* CaSn2Sb (P4/mmm): r2SCAN (remark: without LO-TO splitting) top optical phonon 176 cm⁻¹
* RbCd2BO3Br2 (R32): SevenNet-l3i5 (machine-learned potential) (remark: without LO-TO splitting) top optical phonon 1174 cm⁻¹
* AgCuAl2Se4 (I-4), at 4 GPa: r2SCAN (remark: without LO-TO splitting) top optical phonon 393 cm⁻¹
* Ta2Li (P2_1/m, #11): r2SCAN (remark: without LO-TO splitting) top optical phonon 385 cm⁻¹